{"compound": "CH3O adsorbed on Mo(321) precovered with 3.0 (CH3)3CN per nm²", "system": "1.67 nm² cell", "method": "rev-vdW-DF2", "remark": "the layer has a lower arrangement that the search missed; the search may have missed a lower arrangement of the layer", "q_Bader(ads) [e]": -0.62, "ΔWF on adsorption [eV]": -0.08, "highest unscaled harmonic adsorbate frequency ω_max [cm⁻¹]": 2975}